Simulation summary

triclinic Fe13Ge2(023) slab in P-1; r2SCAN; surface energy per unit area 2.2 J/m2
hexagonal Al6Pt4Sm(20-21) slab in P-6m2; r2SCAN; surface energy per unit area 1.5 J/m2
monoclinic In3AuMg6(10-2) slab in P21/m; r2SCAN; surface energy per unit area 0.7 J/m2
trigonal AlSc2H2(11-20) slab in P-3m1; r2SCAN; surface energy per unit area 1.2 J/m2
monoclinic Cu7Ge3(510) slab in C2/m; r2SCAN; surface energy per unit area 0.8 J/m2
orthorhombic AlMoZr(100) slab in Amm2; r2SCAN; surface energy per unit area 2.0 J/m2
monoclinic Ga2Ca3N4(100) slab in C2/c, another cut; r2SCAN; surface energy per unit area 1.2 J/m2
hexagonal BiIn2(0001) slab in P63/mmc; r²SCAN+rVV10; surface energy per unit area 0.5 J/m2